First-principles data

crystal	symmetry	system	method	remark	result
CsTlCl2	Fm-3m, #225	temperature: 600, bands: hse06, doping: 21	r2SCAN's bands fitted to HSE06's (with spin-orbit coupling)	-	bandgap of the input band structure (HSE06 with spin-orbit coupling, negative if the bands overlap) 4.58 eV
BeSiO3	R-3c, #167	temperature: 300, grain: 20, mass of: Be, mass: 1.0	Boltzmann equation in r2SCAN, with Be's mass set to 1	-	coherence fraction κC/(κP + κC) at 300 K from r2SCAN BTE calculations with one element's mass modified 6.67 %; four-phonon scattering fraction for heat-carrying modes at 300 K from the Boltzmann transport equation with r2SCAN and an altered atomic mass for one element 14.7 %; phonon MFP at 50% κL accumulation at 300 K from the r2SCAN BTE with the atomic mass of one element modified 32.2 nm; κL along a at 300 K (BTE, r2SCAN, one element's mass modified) 15.04 W/(m·K); b-axis lattice thermal conductivity at 300 K (BTE, r2SCAN) with the atomic mass of one element changed 15.04 W/(m·K); κL along c at 300 K (r2SCAN BTE, mass of one atomic species changed) 21.58 W/(m·K)
Ba3Zn7O10	Pnnm, #58	-	r²SCAN	-	high-frequency relative permittivity 4.23; min. optical phonon freq. (Γ point) 13 cm-1; top of the phonon spectrum at Γ with the LO–TO correction applied 660 cm-1; mean polar phonon frequency 177 cm-1
MgNiO2	I41/amd, #141	-	r2SCAN+U	without scattering by spins	BTE-calculated LTC along the a axis at 300 K using r2SCAN+U 37.86 W/(m·K); b-axis κL at 300 K from the phonon BTE with r2SCAN+U 37.86 W/(m·K); lattice thermal conductivity along the c axis at 300 K (BTE, r2SCAN+U) 35.87 W/(m·K); largest principal value of the r2SCAN+U BTE lattice thermal conductivity tensor at 300 K 37.86 W/(m·K); directionally averaged isotopically pure lattice thermal conductivity κ_lat at 300 K from the Boltzmann transport equation with r²SCAN+U 38.25 W/(m·K)